DFT results

When a substitutional Ca impurity at the Ti site (CaTi) in anatase TiO$_{2}$ is calculated with HSE06 hybrid DFT, the minimum Ca–O interatomic distance in charge state +2 is 2.11 Å, the Ca dopant offset from the lattice site at q = +2 is 0.07 Å, the minimum Ca–O interatomic distance in charge state 0 is 2.13 Å, the Ca dopant offset from the lattice site at q = 0 is 0.23 Å, the minimum Ca–O interatomic distance in charge state -2 is 2.14 Å and the Ca dopant offset from the lattice site at q = -2 is 0.00 Å.